{"formula": "hexagonal LiWN₂", "sg": "P6₃/mmc", "xc": "PBEsol", "shear modulus [GPa]": 85, "E [GPa]": 219}
{"formula": "BaYAlTiO6", "sg": "Cm", "xc": "r2SCAN", "shear modulus [GPa]": 104, "E [GPa]": 261}
{"formula": "rock salt TiC", "xc": "r2SCAN", "shear modulus [GPa]": 193, "E [GPa]": 466, "experimental value": "shear modulus 186 GPa (face centered cubic), Young's modulus 440 GPa"}
{"formula": "Cd4SbP3", "sg": "Pc", "xc": "r²SCAN+rVV10", "shear modulus [GPa]": 28, "E [GPa]": 72}
{"formula": "LaCoSb2", "sg": "P4/nmm", "xc": "LDA", "shear modulus [GPa]": 44, "E [GPa]": 111}
{"formula": "orthorhombic Si₁₀C₉", "sg": "C222", "xc": "r2SCAN", "shear modulus [GPa]": 170, "E [GPa]": 402}
{"formula": "LiScIrH6", "sg": "F-43m", "xc": "r2SCAN", "shear modulus [GPa]": 32, "E [GPa]": 85}
{"formula": "monoclinic Sn₂GeRuS₄", "sg": "Cc", "xc": "r2SCAN", "shear modulus [GPa]": 35, "E [GPa]": 88}
{"formula": "monoclinic CsHg₂Cl₅", "sg": "P2₁/m", "xc": "r²SCAN+rVV10", "shear modulus [GPa]": 7, "E [GPa]": 19}
{"formula": "Tb6IrSe5", "sg": "C2/m", "xc": "r2SCAN", "shear modulus [GPa]": 42, "E [GPa]": 104}
{"formula": "cubic SrGaO₃", "sg": "Pm3̄m", "xc": "r2SCAN", "shear modulus [GPa]": 33, "E [GPa]": 92}
{"formula": "monoclinic InGa₂N₃", "sg": "Cc", "xc": "r²SCAN+rVV10", "shear modulus [GPa]": 89, "E [GPa]": 228}